- hydroxylated monoclinic HfO2(-111), with 2.3 terminal OH and 2.3 bridging OH per nm², O atom (bonded to C and Hf) of intact adsorbed Hf(OMe)4, coverage 0.76 per nm²: HSE06 ΔSCF on r2SCAN+rVV10 geometries (remark: its lab check passed, but had no case like this; a bond of the surface opens) O 1s XPS binding energy referred to the vacuum level of the surface before adsorption and calibrated to a single measured peak 536.53 eV, O 1s core-level shift with respect to the substrate line 1.34 eV
- reaction of H3PO4 with WO2(OH)–OWO2OH (model compound for WO3) that cleaves the W–O linkage in aqueous solution, 3 extra explicit H2O, [etchant] = 1 M, incoming ligand coordinates to the metal first: LC-ωPBE-D3(BJ)/SMD//B3LYP-D4 (remark: this method missed its lab check; the change with temperature is unreliable; rough, as its top isn't a saddle; the metal has fewer neighbors than in many solids, so may react far more easily than its film; the metal may hold too few waters; ωB97M-V's barriers on metals are below measured ones; forms with a further bridge, which can be much lower, were left out) log10 of the per-bond transition state theory rate in s⁻¹ at 80 °C in 1 M etchant 7.5, log10 of the per-bond transition state theory rate in s⁻¹ at 160 °C in 1 M etchant 8.5
- amorphous multicomponent oxide with In, Ga and Zn cations in a mole ratio of 2:2:1, Ga atom (bonded to 4 O at 1.82 to 1.92 Å), defect-free quenched configuration #5: HSE06 on r2SCAN geometries (remark: such values missed their lab check; a learned potential made the glass) ⁷¹Ga QCC (C_Q) -20.3 MHz
- ZnGaInO4 (P2/m), F interstitial defect, Ga and Zn ordered in rows, charge +2, spin 3/2, about Cs symmetry, nucleus: O with 2 Ga at 1.84 to 2.09 Å and 1 Zn at 2.24 Å, 5.75 Å from the atom with the most spin, mean of 2 alike: DD-PBE0 on HSE06 geometries a_iso(¹⁷O) -16.0 MHz, uniaxial hyperfine constant b of the oxygen-17 nucleus (A∥ = a + 2b) -31.0 MHz, ¹⁷O quadrupolar coupling constant C_Q -8.82 MHz, net unpaired spin inside the atomic Voronoi polyhedron 0.586 electrons
- MgO (Fm-3m), vacancy on O's site, charge +2, no free-carrier scattering, 1e20 defects/cm³, 300 K, relaxation-time approximation: PBEsol (partly with r2SCAN force constants) + T-matrix and Boltzmann transport (remark: the same calculation in r2SCAN missed its lab check on dopants that give free carriers; the defect's scattering is probably a little low; a lower structure may have been missed; this charge state may not be the stable one) frequency below which phonons contribute 50% of κ_L 5.7 THz, phonon MFP at 50% thermal conductivity accumulation 31 nm
- α-cristobalite SiO2(101) with 4.9 Q³ silanols/nm², surface O atom (bonded to Si, and to Hf of the adsorbate; 0.4 Å below the adsorbate-free surface's top heavy atom) beside the adsorbed product of the step O-Hf(NEtMe)3* + H2O2 → O-Hf(NEtMe)2(OOH)* + HNEtMe (earlier: Hf(NEtMe)4 binds at O-H and loses NEtMe as HNEtMe), adsorbed at an areal density of 0.61/nm²: r2SCAN on r2SCAN+rVV10 geometries (remark: the product may have lower forms) atoms-in-molecules (AIM) charge on O in the ground state -1.49 e, Bader charge on core-ionised O, counting the hole's positive charge -0.84 e
- CH3CH2C adsorbed on Si-terminated Mo3Si(110): rev-vdW-DF2 (remark: this method missed its lab check) ΔE_form (ref. CH4(g) and H2(g)) 2.31 eV
- zincblende AlP (F-43m), substitutional H on the P site, q = +2, with off-site relaxation of the hydrogen atom: r2SCAN meta-GGA H–Al distance for the 2 nearest Al atoms among the neighbors of H and of its initial site 1.92 Å, spring constant for stretching between hydrogen and each of the 2 closest aluminum atoms adjacent to it or to its initial position 0.2 eV/Å², interatomic distance between H and the 3rd through 4th nearest of the aluminum atoms neighboring it or its unrelaxed position 3.48 Å, H–Al stretching force constant for the 3rd to 4th nearest Al among the neighbors of H and of its initial site -0.3 eV/Å²
- non-defect Zn-O bond near the interface of a-InGaZnO4 covered by a-HfO2, 0.4 Å into the amorphous HfO2 from interface 1, total charge 0, reaction: Zn-O + H2 → Zn-H + H-O: r2SCAN meta-GGA (remark: one path at one site in one model; the reactants have a lower arrangement; not checked against measurements) energy of the initial state with respect to the neutral site plus free H2 1.45 eV
- reaction ZrI4* → ZrI3* + I* on Si-terminated ZrSi2(021) (axes c < a < b): RPBE//rev-vdW-DF2 (remark: this method puts whole depositions too far uphill) reaction energy relative to isolated adsorbed species, without coadsorbate interactions -0.63 eV
- monoclinic HfO2, space group P21/c, with Lu on 12.5% and Nb on 12.5% of cation sites, σ = 0, single SQS configuration, Hf24Lu4Nb4O64: r2SCAN+rVV10 (remark: not checked against measurements) energy relative to the polar o-phase (Pca2_1) -30.3 meV per formula unit
- amorphous SiBCN with 8% H (modelled as Si28B24N54C8H10), reaction Si-N + H2O → Si-OH + H-N of one molecule with one Si-N bond, at one 1.71 Å bond picked as typical, with the attacked Si bonded to 3 N and 1 C, and the leaving N to 1 H and 2 Si at angles of 114° and 128° to the bond: r2SCAN on r2SCAN+rVV10 geometries (remark: not checked against measurements; the glass is a bond-switching model; this glass's gap and easiest reactions may be those of defects) relative energy ΔE of the reactant complex (free gas + empty glass = 0) -0.47 eV
- the gas-phase reaction HF + cyclo[OSiH2OSiH2OSiH2] → HOSiH2OSiH2OSiH2F, second reactant: a molecular model of a siloxane ring of three Si; surface modeled: silica: PW6B95-D3(BJ)//ωB97X-D3(BJ) (remark: not checked against measurements) activation enthalpy ΔH‡ at 298 K for the singlet pathway from isolated reactants 62.5 kJ mol⁻¹
- 5-layer stack of BN in Ab Bc Cb Ba Ab stacking, stacking order: bottom → top, anions: uppercase: rev-vdW-DF2 with spin-orbit coupling (remark: not checked against measurements) theoretical bandgap 4.01 eV
- gas-phase electron-impact dissociative ionization e + ZnH(CF3) → ZnH⁺ + CF3 + 2e: PBE0-D3(BJ)//ωB97X-D3(BJ) (remark: not checked against measurements) 0 K thermochemical threshold energy 10.88 eV
- doubly H-occupied O vacancy in amorphous indium gallium oxide (In/Ga = 1/1), mean across sites, E_F at CBM, reservoirs ½O2 and ½H2: DD-PBE0 (remark: a learned potential made the glass; not checked against measurements) energy of formation for charge state +2 3.87 eV, energy of formation for charge state 0 4.00 eV
- the Σ83 (119)[1-10] symmetric tilt grain boundary in fcc Ag: r2SCAN meta-GGA (remark: not checked against measurements; a lower structure may exist; may depend on the cell's size) work of separation W_sep to relaxed, clean crystal surfaces 1.67 J/m²
- free-standing ZrO2 slab (parent phase: tetragonal P42/nmc, orientation: (112), cation layers: 5), orientation given in the axes of a 3.6 × 3.6 × 5.2 Å cell, both faces clean, constrained to its original symmetry: one-shot HSE06 on r2SCAN+rVV10 orbitals and geometries (remark: not checked against measurements; keeps its phase only while its symmetry is held; the k-mesh can miss a band edge) VBM depth below the mean vacuum level of the two faces 6.35 eV, mean of the top- and bottom-surface EAs 1.36 eV, theoretical bandgap (counting any surface states) 4.99 eV
- the reaction Al(N(CH3)2)(CH3)* → Al(N(CH3)2)* + CH3* on Mo(111): r2SCAN+rVV10//rev-vdW-DF2 (remark: the same calculation in rev-vdW-DF2 missed its lab check) E_a from the adsorbed reactant 0.49 eV
- Si0.5Ge0.5(100) fully covered by OH–Si–Ge–H dimers, with the adsorbates on alternating sides of the row, etch step (*Ge)(*GeH)(*Si)Si(OH) + H2O(g) → (*Ge)(*Si)Si(OH)2 + *GeH2 (H2O breaking the Si-Ge dimer bond), Si site with initial bond lengths Si–O 1.66 Å, Si–Si 2.36 Å, Si–Ge 2.40 and 2.46 Å, cleavage of the 2.46 Å bond, 1.22 nm² surface cell: HSE06-D3(BJ)//r2SCAN+rVV10 with a ωB97M-V cluster correction (remark: r2SCAN+rVV10 missed its lab check on barriers; one random arrangement of the alloy) intrinsic activation barrier (referenced to the adsorbed reactants) 1.40 eV, transition-state energy relative to the separated reactants 0.78 eV, reverse barrier height 1.86 eV
- SiClCH3* → SiCH3* + Cl* step on the Si-terminated IrSi(011) slab (axes b < a < c): optB88-vdW//rev-vdW-DF2 (remark: the same calculation in rev-vdW-DF2 missed its lab check) E_a from the adsorbed reactant 0.32 eV
- formation of AlCl2* and N(CH3)2* from Al(N(CH3)2)Cl2* on the RuAl(100) surface terminated by aluminum: optB88-vdW//rev-vdW-DF2 (remark: the same calculation in rev-vdW-DF2 missed its lab check) E_a from the adsorbed reactant 1.28 eV, transition-state energy referenced to the vapour-phase reactant -1.68 eV
- (2×2)-O_hcp/Ru(0001) at θ_O = 0.25, N atom (bonded to 2 C and Zr, and to Ru of the surface) of intact adsorbed ZrCp(NMe2)3, adsorbed at an areal density of 0.99/nm²: r2SCAN ΔSCF on r2SCAN+rVV10 geometries (remark: its lab check passed, but had no case like this) Fermi-referenced N 1s XPS binding energy calibrated to a single measured peak 397.95 eV
- gas-phase dissociative ionization e⁻ + AlH2(nPr) → AlH2 + nPr⁺ (rearranged) + 2 e⁻: B2GP-PLYP-D3(BJ)//ωB97X-D3(BJ) (remark: not checked against measurements) 0 K thermochemical threshold energy 10.40 eV
- Ir_2 on clean GaN(10-10), most stable horizontal arrangement: r2SCAN+rVV10 closest Ir···Ir contact within the cluster 2.40 Å, d_min to surface N 1.98 Å, sum of the Bader charges of the cluster atoms -0.06 e, Hirshfeld net spin population N↑ − N↓ of the cluster 0.1 Bohr magnetons, energy to detach the cluster from the support with its shape held frozen (positive if bound) 5.91 eV
- gas-phase reaction MoOCl4 + Si(CH3)(OSiH3)3 → MoO(CH3)Cl3 + SiCl(OSiH3)3, second reactant: a molecular model of a methyl; surface modeled: a low-k organosilicate: r2SCAN-D4//ωB97X-D3(BJ) (remark: not checked against measurements) activation enthalpy ΔH‡ at 298 K for the singlet pathway from isolated reactants 175.1 kJ mol⁻¹
- wurtzite-structure GaN with 25% of its cation sites occupied by B, σ = 0, single SQS configuration, Ga36B12N48: DFT-LDA (remark: not checked against measurements) a lattice parameter 2.995 Å, c-axis lattice parameter 4.926 Å
- C11b MoSi2 with Si substituted on Mo sites at the (114)[1-10] symmetric tilt grain boundary, substituting for Mo on the boundary plane, one antisite atom per 0.81 nm²: r2SCAN meta-GGA (remark: not checked against measurements) energy of the segregated solute minus that of the solute on a substitutional site in bulk MoSi2 -2.71 eV
- polar Pca2₁ phase of ZrO2 with 6.25 cat.% Sc and compensating vacancies on 1.56% of O sites, film orientation (001), +2% biaxial strain, Zr30Sc2O63 simulation cell, one quasi-random structure: r2SCAN+rVV10 average AIM (Bader) charge of Sc 2.12 e, average AIM (Bader) charge of Zr 2.69 e, average AIM (Bader) charge of O -1.35 e
- the reaction CHC* → CH* + C* on Si-terminated CoSi2(111): rev-vdW-DF2 d_TS(C–C) of the breaking bond 2.32 Å, abs(ν_imag) at the TS, rigid slab 274 cm^-1, net Bader charge on the adsorbate in the activated complex -2.85 e, zero-point vibrational energy correction to the forward reaction barrier -0.07 eV
- Ag2Te2O7 (Imma), r²SCAN meta-GGA geometry, axes labelled b, c, a from longest to shortest: r2SCAN + Boltzmann transport with a constant relaxation time (remark: this method missed its lab check on Hall coefficients for a constant mean free path; its Fermi surface is small, so slight doping could change this greatly; it has a gap, or nearly one, in some functional, so may be no metal; so anisotropic that a polycrystal's value can lie far from the mean) ordinary low-field Hall coefficient R_H for B ∥ a at 295 K (negative for electrons) -482 ×10⁻¹⁰ m³/C, low-field ordinary Hall constant at 295 K for a field applied along the b direction (positive if hole-like) -420 ×10⁻¹⁰ m³/C, low-field ordinary R_H (295 K, H ∥ c) -371 ×10⁻¹⁰ m³/C, direction-averaged ordinary low-field Hall coefficient R_H at 295 K (negative for electrons) -424 ×10⁻¹⁰ m³/C
- the gas-phase dissociation RhMe(CO)3 → RhMe(CO)2 + CO: CCSD(T)//ωB97X-D3(BJ) (remark: not checked against measurements) bond dissociation energy at 0 K 1.49 eV